Computed values

* tetragonal Cd4SnSe5 [I4/mmm, no. 139], at the lattice parameters of Cd4SnS5: HSE06 computed band gap 0.0 eV
* rhombohedral KVCl6 [R-3, no. 148], at the lattice parameters of RbVCl6: HSE06 computed band gap 2.0 eV
* rhombohedral ordered Sc0.6Al0.4N [R-3m, no. 166], biaxial ε∥ = +2%, (0001) plane: GW (G₀W₀@r2SCAN) computed band gap 1.7 eV
* cubic Zr6AgIn [Pm-3, no. 200]: LDA computed band gap 0.0 eV
* rhombohedral MgCd2WO6 [R3, no. 146], +4.5% [0001]/[11-20] shear strain: GW (G₀W₀@HSE06) computed band gap 4.2 eV
* orthorhombic ordered ZnTe0.2Se0.8 [Immm, no. 71]: r2SCAN computed band gap 0.0 eV
* tetragonal ordered MgS0.5Te0.5 [I-42d, no. 122]: HSE06 computed band gap 3.4 eV
* CsCl3 [R-3m]: HISS computed band gap 4.8 eV
* tetragonal MoRh2Al [I4/mmm, no. 139]: PBEsol computed band gap 0.0 eV
* VPbO2 [R-3m], -1% uniaxial strain along [11-20]: HSE06 computed band gap 0.0 eV
* monoclinic LaAlPAs [Cm, no. 8]: GW (G₀W₀@r2SCAN) computed band gap 0.5 eV
* orthorhombic Li9BiSb2 [Immm, no. 71]: HSE06@PBE computed band gap 1.1 eV
* Sc6Sn2O [P-3m1]: r2SCAN+rVV10 computed band gap 0.0 eV
* trigonal Hf2NbC3 [P-3m1, no. 164], uniaxial [0001] strain of +1.6%: HSE06 computed band gap 0.0 eV
* Sb2S3 [P21/c]: r2SCAN+D4 computed band gap 1.8 eV; vs experiment: Sb2S3 (Pnma): band gap = 1.7 eV (0 K)
* rhombohedral Y4PdZn2Al [R-3m, no. 166]: PBEsol computed band gap 0.0 eV
* zircon-type bismuth vanadium tetraoxide: HSE06 computed band gap 3.9 eV
* tetragonal Li2ScGaTe4 [I-4, no. 82]: SCAN+rVV10 computed band gap 1.7 eV
* trigonal ordered Mg2Sn0.5Si0.5O4 [P3m1, no. 156]: RS-DDH computed band gap 6.3 eV
* monoclinic GaAlBNAs2 [Cm, no. 8]: HSE12 computed band gap 0.0 eV
* orthorhombic tridymite (silicon(IV) oxide) [C2221, no. 20], biaxial ε∥ = +2%, (100) plane: HISS computed band gap 8.2 eV; vs experiment: unstrained SiO2 (phase not stated): band gap = 8.6 eV (bulk)
* rhombohedral ordered Mg0.25Cd0.75Se0.25Te0.75 [R3m, no. 160], +2.4% [11-20]/[0001] shear strain: PBE0 computed band gap 2.3 eV
* tetragonal BeAg2TiSe4 [I-4, no. 82], under an applied pressure of 3 GPa: HSE06 computed band gap 2.0 eV
* rhombohedral CdZn6Te7 [R3m, no. 160]: r2SCAN+D4 computed band gap 1.5 eV